Simulation summary

Sc3IrIn3Ge2 (space group P-62m, No. 189) by DFT-r2SCAN => avg. Bader vol. (Sc) 12.5 Å3, avg. Bader vol. (Ir) 25.6 Å3, avg. Bader vol. (In) 20.4 Å3, avg. Bader vol. (Ge) 27.7 Å3
ScIrPdIn (space group F-43m) by DFT-r2SCAN => unscreened Drude plasma frequency ħω_p 5.54 eV, lowest plasmon energy ħω_pl 13.14 eV, −Re(ε)/Im(ε) at a wavelength of 633 nm 0.12, absorptance averaged over the solar spectrum in the opaque limit 41 %, daylight transmittance of a 10 nm film 39 %, average interband ε₂ between 800 and 2500 nm 30
Fr2NaVCl6 (space group Fm-3m) by r2SCAN+U+rVV10 => density of states effective mass for electrons 8.6 m0, conduction band effective density of states N_c at 300 K 6.4e+20 cm^-3, energy distance to the next-lowest conduction band with the same spin orientation 1.18 eV, energy of the opposite-spin conduction band minimum above the CBM 1.18 eV, effective mass of a hole (m*_h) 8.6 m0, density of states effective mass of holes 7.8 m0
RbCdScCl6 (space group P-31c, No. 163) by r2SCAN+rVV10 => density of states effective mass for electrons 5.0 m0, conduction band effective density of states N_c at 300 K 2.8e+20 cm^-3, energy of the next conduction band above the lowest one 0.00 eV, effective mass of a hole (m*_h) 11 m0, density of states effective mass of holes 16 m0, effective density of states in the valence band at 300 K 1.6e+21 cm^-3
Zr4V2In3C3 (space group C2/c, No. 15) by DFT-r2SCAN => E_f -0.65 eV/atom
La3Cu4Zn7 (space group C2/m, No. 12) by DFT-r2SCAN => mean Bader effective charge Q_B of La 1.40 e, mean Bader effective charge Q_B of Cu -0.59 e, mean Bader effective charge Q_B of Zn -0.26 e
MnCu7Al4 (space group P-1, No. 2) by DFT-r2SCAN => resistivity × MFP, worst axis 20.5 ×10⁻¹⁶ Ω m²
TbAu3Al7 (space group R-3c, No. 167) by DFT-r2SCAN => absorption cross section per unit volume of a small sphere in water from 400 to 700 nm 9.8 μm²/μm³, absorption cross section per unit volume of a small sphere in water from 700 to 1350 nm 3.4 μm²/μm³
UTe2I2 (space group C2/m) by r2SCAN+rVV10 => magnetization M 0.00 μB/atom
Y5Ge2Sb2 (space group Cmce, No. 64), 121Sb nuclear gamma resonance (NGR) spectrum by r2SCAN+rVV10 => antimony isomer shift referenced to InSb 1.51 mm/s, e²qQ for Sb 1.80 mm/s, V_zz(Sb) -4.11 ×10²¹ V/m², (V_xx − V_yy)/V_zz at the Sb site 0.64
Ag2CdSiTeS3 (space group Cm, No. 8) by DFT-r2SCAN => pressure coefficient of the band gap dE_g/dP 37.4 meV/GPa, theoretical hydrostatic deformation potential of the gap (dE_g/dlnV) -1.94 eV, theoretical slope of the minimum direct gap vs. ln(V/V_0) -2.05 eV, B 52.0 GPa
CaY2Cu2 (space group P4/mbm, No. 127) by DFT-r2SCAN => V_zz(Cu) -4.46 ×10²¹ V/m², (V_xx − V_yy)/V_zz at the Cu site 0.16, Cu quadrupolar coupling magnitude 23.7 MHz, highest Cu NQR frequency 11.9 MHz